We ran optB86b-vdW on r2SCAN geometries on a Mn_B center in zirconium diboride (ZrB2) [P6/mmm, #191] (remark: not checked against measurements; may not be converged with the cell's size) and found that its defect formation energy of dissolved Mn, chemical potentials fixed by bulk Mn and bulk B is 4.79 eV.